Calculated properties

formula & space group & case & method & remark & enthalpy of formation [eV/atom] \\
\hline
Ga$_{3}$InAs$_{2}$Sb$_{2}$ & Cm & - & HSE06 hybrid DFT & doubtful: it includes the strain energy of another functional's geometry & -0.32 \\
Ga$_{4}$InP$_{4}$As & Cm & - & r²SCAN+SOC & doubtful: it includes the strain energy of another functional's geometry & -0.47 \\
Ga$_{2}$V & Fddd & - & mBEEF & doubtful: it includes the strain energy of another functional's geometry & -0.10 \\
La5As4Bi & I4/mmm & - & r²SCAN+SOC & doubtful: it includes the strain energy of another functional's geometry & -1.71 \\
BiSb$_{3}$Se$_{8}$ & P1 & - & PET-MAD-S 1.6+D3(BJ) (machine-learned potential) & - & -0.26 \\
W$_{2}$InScO$_{8}$ & P$\bar{3}$m1 & - & DFT (PBEsol) & - & -2.30 \\
Nb3VMo2Si2 & Pmm2 & - & r2SCAN meta-GGA & - & -0.43 \\
In$_{6}$Au$_{2}$AgNi$_{3}$Pd$_{3}$ & R3 & - & DFT (PBEsol) & - & -0.27 \\
W$_{5}$Ta & C2/m & - & HSE06 hybrid DFT & doubtful: it includes the strain energy of another functional's geometry & -0.08 \\
Mo$_{5}$Ta$_{2}$ & I4/mmm & - & SOGGA & doubtful: it includes the strain energy of another functional's geometry & -0.14 \\
Y4AgZn & P4/mmm & - & r²SCAN+rVV10 & doubtful: it includes the strain energy of another functional's geometry & -0.22 \\
NbCoGe$_{2}$ & P4/nmm & - & r2SCAN meta-GGA & - & -0.26 \\
Li$_{2}$TeO$_{4}$ & P4$_{1}$22 & - & DFT-LDA & doubtful: it includes the strain energy of another functional's geometry & -1.87 \\
Au$_{2}$NbZr$_{5}$ & P$\bar{4}$m2 & - & revTPSS & doubtful: it includes the strain energy of another functional's geometry & -0.32 \\
Ga7N3As4 & R3 & - & rMS-RPBEl & doubtful: it includes the strain energy of another functional's geometry & -0.15 \\
HfZrTi2Pd2 & I4/mmm & - & PET-OMat-S (machine-learned potential) & - & -0.46 \\
LaPu2B6C3 & R-3m & - & PET-OMat-S (machine-learned potential) & not the ground state & -0.46 \\
Ga$_{2}$MoNb$_{2}$ & P4/mbm & - & HSE06 hybrid DFT & doubtful: it includes the strain energy of another functional's geometry & -0.35 \\
VSnPtS6 & Cm & sheet, 1 layer & DFT (PBEsol) & doubtful: it includes the strain energy of another functional's geometry & -0.50 \\
NiZn$_{2}$Ba$_{3}$O$_{6}$ & C2 & - & HSE06 hybrid DFT & - & -2.07 \\
ordered BaSi$_{0.75}$Ge$_{2.25}$ & Cm & - & r2SCAN meta-GGA & doubtful: it includes the strain energy of another functional's geometry & -0.25 \\
Y6RuSb2 & P-62m & - & DFT (PBEsol) & - & -0.71 \\
FeCaBa$_{2}$O$_{6}$ & Fm$\bar{3}$m & - & DFT (PBEsol) & - & -2.25 \\
Rh3Ru4Ti & Pmm2 & - & DFT (PBEsol) & - & -0.15 \\